First-principles data

Formula  Space group  System  Theory  Remark  Result
NaAu₃ZrTe₄  P4̄2m, #111  ε_biax = -1.2% in the (100) plane  r²SCAN+SOC  doubtful  hole mass (harmonic mean over directions) 1.159 m_e
Hf2Sn2S7Se  P3m1  -  DFT-LDA  -  hole mass (harmonic mean over directions) 0.529 m_e
Cd2PbSe2Te  P3m1  -  SCAN  -  hole mass (harmonic mean over directions) 0.430 m_e; median energy of the optical transitions 3.965 eV
NaTaF6  P42/mcm  +4.5% shear strain between [001] and [110]  GLLB-SC  -  hole mass (harmonic mean over directions) 6.810 m_e
C₈H₁₀  P2₁/c, #14  at 1 GPa  HSE06+D3  doubtful  hole mass (harmonic mean over directions) 5.344 m_e
C₈H₂₄N₆NiO₄  P1̄, #2  -  mBEEF  doubtful  hole mass (harmonic mean over directions) 3.878 m_e
chrysene (C₁₈H₁₂)  -  at 2 GPa  SCC-DFTB+LJ (tight binding)  doubtful  hole mass (harmonic mean over directions) 6.349 m_e
NaScSn₂O₆  R3, #146  -  vdW-DF-C09  doubtful  hole mass (harmonic mean over directions) 4.535 m_e